We ran RPBE + harmonic transition-state theory on rescaled r2SCAN geometries and vibrations on interstitial bromine diffusion in NiAl (Pm-3m) (under 1 bar of Br2, as if the solution stayed dilute and no compound formed) (remark: not checked against measurements; the small cell strains the interstitial, raising its energy; the small cell strains the saddle, raising its energy) and found that its common logarithm of the permeability coefficient in atoms per metre per second at 100 °C is -85.7, its common logarithm of the permeability coefficient in atoms per metre per second at 400 °C is -39.7 and its common logarithm of the permeability coefficient in atoms per metre per second at 800 °C is -18.3.

We ran r2SCAN+rVV10 + harmonic transition-state theory on rescaled r2SCAN geometries and vibrations on N migration by the interstitial mechanism in NiSi (Pnma) (in the fastest direction, along [100], under 1 bar each of NH3 and H2, as if the solution stayed dilute and no compound formed) (remark: not checked against measurements; one hop wasn't confirmed by a DFT saddle, so a barrier may be higher; reaching this path from the most stable site may cost more) and found that its common logarithm of the permeability coefficient in atoms per metre per second at 100 °C is -21.9, its common logarithm of the permeability coefficient in atoms per metre per second at 400 °C is -1.9 and its common logarithm of the permeability coefficient in atoms per metre per second at 800 °C is 7.6.

We ran r2SCAN+rVV10 + harmonic transition-state theory on rescaled r2SCAN geometries and vibrations on interstitial iodine diffusion in W (Im-3m) (under 1 bar each of HI and H2, as if the solution stayed dilute and no compound formed) (remark: not checked against measurements; the small cell strains the interstitial, raising its energy; the small cell strains the saddle, raising its energy) and found that its common logarithm of the permeability coefficient in atoms per metre per second at 100 °C is -188.9, its common logarithm of the permeability coefficient in atoms per metre per second at 400 °C is -97.4 and its common logarithm of the permeability coefficient in atoms per metre per second at 800 °C is -54.8.

When interstitial fluorine diffusion in RuAl (Pm-3m) (under 1 bar of F2, as if the solution stayed dilute and no compound formed) is calculated with r2SCAN+rVV10 + harmonic transition-state theory on rescaled r2SCAN geometries and vibrations (remark: not checked against measurements; rough, as the barrier is comparable to kT), the common logarithm of the permeability coefficient in atoms per metre per second at 100 °C is 4.9, the common logarithm of the permeability coefficient in atoms per metre per second at 400 °C is 10.8 and the common logarithm of the permeability coefficient in atoms per metre per second at 800 °C is 13.6.